First-principles data

## hexagonal La10Sn3Te3 in No. 189
DFT (r2SCAN) results
bulk modulus: 52 GPa

## rhombohedral Hf4BN3 in No. 166
DFT (r2SCAN) results
bulk modulus: 244 GPa

## rhombohedral Sc5Pt4Hg in No. 166
DFT (r2SCAN) results
bulk modulus: 135 GPa

## monoclinic NaCuSe2 in No. 14
r²SCAN+rVV10 results
bulk modulus: 38 GPa